Crystal & Symmetry & Case & Theory & Strain energy [meV/atom] & Mean in-plane stress σ$_{∥}$ (positive = tensile) [GPa] \\
\hline
LaAgRb$_{2}$Cl$_{6}$ & Fm$\bar{3}$m & +1.5% biaxial strain in (110), no Poisson relaxation & PBEsol & 2.119 & 0.814 \\
erbium dialuminide & Fd$\bar{3}$m & biaxial ε$_{∥}$ = +0.8%, (001) plane & SevenNet-0 (machine-learned potential) & 0.945 & 0.944 \\